* NH2/NH-terminated β-Si3N4(0001) with 6.0 NH2 nm⁻² and 6.0 NH nm⁻², surface N atom (bonded to H and Si, and to Si of the adsorbate; donating an H bond to N; level with the adsorbate-free surface's top heavy atom) beside the adsorbed product of the step N-H* + SiH2Cl2 → N-SiH2Cl* + HCl, coverage 0.67 per nm²: r²SCAN ΔSCF on r²SCAN+rVV10 geometries (remark: its lab check passed, but had no case like this; the product may have lower forms) N 1s core ionization energy (relative to the vacuum level of the surface with no adsorbate, calibrated using one experimental peak) 401.65 eV, ΔEB(N 1s) relative to the substrate line 1.23 eV, ΔBE_initial(N 1s) vs. substrate peak 0.77 eV, N 1s final-state shift vs. the substrate line 0.46 eV
* low-cristobalite SiO2 (101) facet terminated by single silanols at 4.9/nm², N atom (in C16H41N4Nb; bonded to H, 2 C and Nb; donating an H bond to O; N-C 1.49 Å, N-Nb 2.38 Å) of reacted Nb(NtBu)(NEt2)3 (turned into C16H41N4Nb (with H2 from the slab, on O)), coverage 0.61 per nm²: PBEsol ΔSCF on r²SCAN+rVV10 geometries (remark: its lab check passed, but had no case like this; other products may be lower) N 1s core ionization energy (relative to the vacuum level of the surface with no adsorbate, calibrated using one experimental peak) 405.55 eV